Tl₂MgSnSe₄ in I-42m, temperature: 300 by Boltzmann equation in r2SCAN+rVV10 -> average κ_lat (r2SCAN+vdW, 300 K) 0.52 W m⁻¹ K⁻¹, lowest directional κ_L at room temperature (r2SCAN, phonon BTE) 0.31 W m⁻¹ K⁻¹, ratio of largest to smallest principal lattice thermal conductivity at room temperature from the phonon Boltzmann equation at the r²SCAN level 3.09, mean fractional phonon linewidth at room temperature from r²SCAN Boltzmann transport calculations 6.91 %, off-diagonal share of the lattice thermal conductivity at room temperature from r2SCAN Boltzmann transport 19.63 %
ZnAlP₂N₅ in Cm, (110)-oriented surface by DFT-r2SCAN (remark: may be polar) -> specific surface energy 1.7 J/m^2
Mg3B6C in P6/m by DFT-r2SCAN -> mass per unit volume 2.61 g/cm3, cohesive energy (E_coh) 5.03 eV per atom, electronic density of states at the Fermi level N(E_F) 0.237 per eV per atom
Tl2SiTe4 in Pnma by r2SCAN+rVV10 -> bulk elastic modulus 24 GPa